First-principles data

r2SCAN, with a whole hole predicts that the beryllium aluminum sulfide BeAl₂S₄ [I4̄2m, No. 121] (element: Be, hole: whole) has a Be K-edge E0 (first inflection, FCH) of 115.4 eV, an energy of the first absorption maximum at the beryllium K edge in the full-core-hole (FCH) approximation of 116.8 eV, an absorption cross-section at the first Be K-edge peak with a full core hole of 10.530 Mb and a Be K-edge XANES main peak position with a full core hole of 116.8 eV.